PBEsol predicts that ordered BaZn0.75Hg0.25As [P1] has an electron effective mass m* of 0.49 m_e.
PBEsol gives ordered Ga0.4Sc0.4Al0.2N [R3m] an electron effective mass m* of 0.35 m_e.
r2SCAN predicts that Cd2Zn3S2Te3 [R3m] has an electron effective mass m* of 0.13 m_e.
PBEsol gives ordered Cd0.5Zn0.5S0.25Se0.75 [Amm2] an electron effective mass m* of 0.08 m_e.
r2SCAN predicts that Rb2HgGeSe4 [I-42m] has an electron effective mass m* of 0.48 m_e.
r2SCAN gives CsCa4P2As [P4/mmm] an electron effective mass m* of 0.56 m_e.
r2SCAN gives CsBa2TaO5 [Immm] an electron effective mass m* of 0.93 m_e.
r2SCAN gives AlGa3Te6 [P1] an electron effective mass m* of 0.25 m_e.
LDA predicts that Ca2BaTe3 [P-3m1] has an electron effective mass m* of 0.32 m_e.
mBEEF predicts that Cs2TiTeO6 [Fm-3m] has an electron effective mass m* of 0.45 m_e.
r2SCAN+rVV10 predicts that Rb2PbCd2Te4 [C2/m] (remark: doubtful) has an electron effective mass m* of 0.31 m_e.
PBEsol predicts that Li5BiF8 [C2/m] (remark: doubtful: it relaxed to a cell whose proportions differ from the given one's by over 8%) has an electron effective mass m* of 1.24 m_e.